Simulation summary

strontium hydride bromide(1 0 0) surface (space group P4/nmm), slab thickness = 6.3 Å
functional: r²SCAN
slab thickness between the outermost nuclei: 4.491 Å
shortest interatomic contact: 2.385 Å

β-antimony tetroxide(0 0 1) surface, slab thickness = 6.5 Å
functional: PBEsol
slab thickness between the outermost nuclei: 5.585 Å

rock-salt sodium hydride(1 1 0) surface, slab thickness = 6.8 Å
functional: PBE
slab thickness between the outermost nuclei: 4.971 Å
shortest interatomic contact: 2.286 Å

ThPd2H2(11-20) surface (space group P6/mmm), slab thickness = 4.6 Å
functional: r²SCAN
slab thickness between the outermost nuclei: 3.096 Å
shortest interatomic contact: 1.816 Å

Cs3HF2(0 0 1) surface (space group Immm), slab thickness = 12.8 Å
functional: r²SCAN
slab thickness between the outermost nuclei: 10.88 Å
shortest interatomic contact: 2.880 Å

cotunnite-type strontium hydride(0 0 1) surface, slab thickness = 18.0 Å
functional: r²SCAN
slab thickness between the outermost nuclei: 16.79 Å
shortest interatomic contact: 2.390 Å

rock-salt lithium chloride(0 0 1) surface (space group Fm-3m), slab thickness = 5.1 Å
functional: PBEsol
slab thickness between the outermost nuclei: 2.687 Å

α-ytterbium dihydride(1 1 0) surface, slab thickness = 4.4 Å
functional: PBEsol
slab thickness between the outermost nuclei: 4.180 Å
shortest interatomic contact: 2.119 Å

HCdOCl(11-20) surface (space group P63mc), slab thickness = 5.5 Å
functional: r²SCAN
slab thickness between the outermost nuclei: 4.832 Å
shortest interatomic contact: 0.965 Å

RbNaHI (space group P4mm), (110) surface, 9.2 Å film
functional: PBE
slab thickness between the outermost nuclei: 6.654 Å
shortest interatomic contact: 2.128 Å

KNaH2(1 1 0) surface (space group P4/mmm), slab thickness = 12.8 Å
functional: LDA
slab thickness between the outermost nuclei: 10.67 Å
shortest interatomic contact: 2.310 Å

Na4H3F(1 1 0) surface (space group P4/mmm), slab thickness = 9.6 Å
functional: PBE
slab thickness between the outermost nuclei: 7.298 Å
shortest interatomic contact: 2.336 Å

La4N2S3(1 0 0) surface (space group Pnnm), slab thickness = 10.2 Å
functional: PBE
remark: doubtful: the cells may differ in a second way, such as a distortion that only some of them made, so their differences needn't come from the stated change
slab thickness between the outermost nuclei: 11.43 Å

monoclinic sodium hydroxide(0 1 0) surface (space group P21/m), slab thickness = 6.8 Å
functional: r²SCAN
slab thickness between the outermost nuclei: 5.841 Å
shortest interatomic contact: 0.965 Å

Na3HF2(0 0 1) surface (space group C2/m), slab thickness = 6.3 Å
functional: PBE
slab thickness between the outermost nuclei: 5.367 Å
shortest interatomic contact: 2.211 Å

CoPtAuCu(1 1 0) surface (space group Pmm2), slab thickness = 4.4 Å
functional: PBE
slab thickness between the outermost nuclei: 2.487 Å